rev-vdW-DF2 run on NH adsorbed on Co/Si-terminated CoSi(100), supercell area of 1.17 nm² (remark: the surface itself rearranges; at best metastable in rev-vdW-DF2) finished: Φ at 15.4 adsorbates per nm² = 3.96 eV, q_Bader per adsorbate (average, 15.4 nm⁻²) = -1.24 e, Φ at 16.2 adsorbates per nm² = 4.04 eV, q_Bader per adsorbate (average, 16.2 nm⁻²) = -1.23 e, Φ at 17.1 adsorbates per nm² = 3.97 eV, q_Bader per adsorbate (average, 17.1 nm⁻²) = -1.22 e